Al(CH3)2F/Mo(111) by rev-vdW-DF2 => smallest bond length between Al of the adsorbate and Mo of the surface 2.69 angstrom, smallest bond length between C of the adsorbate and Mo of the surface 2.29 angstrom, smallest bond length between F of the adsorbate and Mo of the surface 2.21 angstrom, Al–C bond length in the adsorbate 2.17 angstrom, Al–F bond length in the adsorbate 1.81 angstrom